Calculations on *AlH₂Cl → *AlHCl + *H on theta-CuAl₂(001) (Al-terminated) with r2SCAN+rVV10//rev-vdW-DF2 (remark: this method puts whole depositions too far uphill) yield a ΔEr (each adsorbed species calculated separately) of 0.35 eV. With optB88-vdW//rev-vdW-DF2, we obtain for ring-C6 adsorbed on Al/Ir-terminated IrAl(110) (ring-C6: a ring of bare carbon atoms) (remark: the same calculation in rev-vdW-DF2 missed its lab check) a ΔE_form (ref. CH₄(g) and H₂(g)) of 12.36 eV. With r²SCAN, we obtain for an O atom (bonded to 1 In, 1 Ga and 1 Zn at 1.82 to 2.13 Å) in a-In–Ga–Zn–O with cation ratio In:Ga:Zn = 2:2:1 (defect-free, quenched sample 2) (remark: such values missed their lab check; a learned potential made the glass) a ¹⁷O QCC (C_Q) of 5.33 MHz and an EFG tensor asymmetry of 0.09. Calculations on interstitial O in a-InGaZnO₄ cooled at a rate of 3 K ps⁻¹ (at a site where it rests at charge 0 as a peroxide ion, with O bonded to In at 2.19 Å, In at 2.22 Å, Zn at 2.26 Å, and O bonded to Ga at 2.10 Å, Zn at 2.11 Å, Fermi level at the conduction band minimum, against ½O2) with r²SCAN (remark: a learned potential made the glass; not checked against measurements, and a related check on crystals missed; a single hole may be bound too weakly; one site in one model) yield a formation energy in charge state -1 of 0.06 eV.